DFT results

[optB86b-vdW] CaMg5AlGa (C2/c, No. 15): density of states within about 0.4 eV of the Fermi level = 0.398 states/eV per atom
[GGA-PBEsol] ordered Mg0.75Zn0.125Cd0.125Pt (Cmmm, No. 65): density of states within about 0.4 eV of the Fermi level = 0.234 states/eV per atom
[HSE] Fe3Rh4Si (I4/mmm, No. 139): density of states within about 0.4 eV of the Fermi level = 0.270 states/eV per atom, largest spin moment on one atom = 3.753 μB
[GGA-PBEsol] ordered Ta0.5Nb0.5BiP (Pm, No. 6): density of states within about 0.4 eV of the Fermi level = 0.495 states/eV per atom, shear modulus (Hill average) = 41.38 GPa, Young's modulus (Hill average) = 107.4 GPa, Poisson's ratio (Hill average) = 0.298, longitudinal speed of sound in a polycrystal = 3.735 km/s, transverse speed of sound in a polycrystal = 2.004 km/s
[r²SCAN] Ba2Ir3Pt (R-3m, No. 166): density of states within about 0.4 eV of the Fermi level = 0.750 states/eV per atom
[AM05+U+SOC] Ag2ZnO4 (Fd-3m, No. 227) (remark: doubtful: a missing or small moment may come from starting with too little spin, or none): density of states within about 0.4 eV of the Fermi level = 1.042 states/eV per atom
[r²SCAN] BaPtGe (P213, No. 198), -2% biaxial strain in the (001) plane: density of states within about 0.4 eV of the Fermi level = 0.274 states/eV per atom, energy relative to the unstrained cell = 6.147 meV/atom, mean in-plane stress, positive in tension = -1.773 GPa
[r²SCAN] Cu2SnTe3 (Cc, No. 9), -3% uniaxial strain along [001]: density of states within about 0.4 eV of the Fermi level = 0.189 states/eV per atom, energy relative to the unstrained cell = 5.196 meV/atom, uniaxial stress, positive in tension = -1.811 GPa
[rVV10+SOC] Fe3SnS2 (P63/mmc): density of states within about 0.4 eV of the Fermi level = 0.843 states/eV per atom, largest spin moment on one atom = 2.808 μB, largest orbital moment on one atom, in size = 0.067 μB
[r²SCAN] RuBC (P21/m, No. 11): density of states within about 0.4 eV of the Fermi level = 0.398 states/eV per atom
[WC] LaCuSb2O7Cl (P4/mmm, No. 123) (remark: doubtful: the average over energy may be far from the value at the Fermi level itself, and can even change the other way): density of states within about 0.4 eV of the Fermi level = 0.478 states/eV per atom
[HSE] In2Al4N5As (P3m1, No. 156), on the lattice of Ga2Al4N5As: density of states within about 0.4 eV of the Fermi level = 0.057 states/eV per atom
[GGA-PBEsol] La3CeCu2O8 (Amm2, No. 38) (remark: doubtful: the average over energy may be far from the value at the Fermi level itself, and can even change the other way): density of states within about 0.4 eV of the Fermi level = 0.822 states/eV per atom
[WC] ordered Zn0.5Hg0.5AsP (C2, No. 5), C2 order with 83% unlike pairs: density of states within about 0.4 eV of the Fermi level = 0.056 states/eV per atom
[vdW-DF-cx] Mo3PtS4Te4 (P2/m, No. 10): density of states within about 0.4 eV of the Fermi level = 0.437 states/eV per atom
[r²SCAN] Ti3NbAl8 (Cm, No. 8), +1% uniaxial strain along [010]: density of states within about 0.4 eV of the Fermi level = 0.405 states/eV per atom, energy relative to the unstrained cell = 0.761 meV/atom, uniaxial stress, positive in tension = 1.727 GPa
[rev-vdW-DF2] Pu3Ge (P4mm, No. 99): density of states within about 0.4 eV of the Fermi level = 2.880 states/eV per atom, largest spin moment on one atom = 4.875 μB
[HISS] CePd2Al3In5 (Cm, No. 8), +1.5% biaxial strain in the (100) plane: density of states within about 0.4 eV of the Fermi level = 0.204 states/eV per atom, spin polarisation near the Fermi level = 0.12 %, largest spin moment on one atom = 1.016 μB
[r²SCAN] YLu2Sc3Pd6 (Immm, No. 71): density of states within about 0.4 eV of the Fermi level = 0.599 states/eV per atom
[r2SCAN+rVV10] ordered WPtS1.5Se2.5 (Pm, No. 6): density of states within about 0.4 eV of the Fermi level = 0.196 states/eV per atom
[GGA-PBEsol] Sn7Ge4Pb (P3m1, No. 156): density of states within about 0.4 eV of the Fermi level = 0.116 states/eV per atom
[r2SCAN-L] Lu2Ge2Te7 (C2/m, No. 12): density of states within about 0.4 eV of the Fermi level = 0.370 states/eV per atom
[GGA-PBEsol] V2RuIrRh8 (C2/m, No. 12), +3.6% shear strain between [100] and [010]: density of states within about 0.4 eV of the Fermi level = 0.927 states/eV per atom, energy relative to the unstrained cell = 12.33 meV/atom, shear stress = 8.264 GPa
[GGA-PBEsol] Al8N2P4SbAs (Fmm2), +4.5% uniaxial strain along [001], other dimensions held: density of states within about 0.4 eV of the Fermi level = 0.086 states/eV per atom, energy relative to the unstrained cell = 12.30 meV/atom, uniaxial stress, positive in tension = 4.725 GPa
[r²SCAN] CoPt3Fe12 (P4/mmm, No. 123): density of states within about 0.4 eV of the Fermi level = 0.522 states/eV per atom, spin polarisation near the Fermi level = -56.49 %, largest spin moment on one atom = 3.016 μB
[r2SCAN-L] AuGaF5 (P4/n, No. 85) (remark: doubtful: differences from other cells or methods may come from unequal k-meshes, smearings or other settings): density of states within about 0.4 eV of the Fermi level = 0.193 states/eV per atom
[optB88-vdW] Cu9In2Ge (P4/mmm, No. 123), +2% biaxial strain in the (110) plane: density of states within about 0.4 eV of the Fermi level = 0.309 states/eV per atom
[LDA] WVSTe3 (P3m1, No. 156), no spin: density of states within about 0.4 eV of the Fermi level = 0.531 states/eV per atom
[r2SCAN+SOC] Hf4NbS8Te2 (P3m1): density of states within about 0.4 eV of the Fermi level = 0.285 states/eV per atom
[SOGGA] ordered Li0.5Na0.5BiTe2 (Cmmm, No. 65): density of states within about 0.4 eV of the Fermi level = 0.491 states/eV per atom
[GGA-PBEsol] Pd2AgCu3 (Fddd, No. 70): density of states within about 0.4 eV of the Fermi level = 0.380 states/eV per atom, shear modulus (Hill average) = 40.83 GPa, Young's modulus (Hill average) = 113.4 GPa, energy relative to the I4/mmm structure = 26.83 meV/atom, Poisson's ratio (Hill average) = 0.388, longitudinal speed of sound in a polycrystal = 4.598 km/s
[r²SCAN] Pd9InSn2 (P4/mmm, No. 123), on the lattice of Ni9InSn2: density of states within about 0.4 eV of the Fermi level = 0.445 states/eV per atom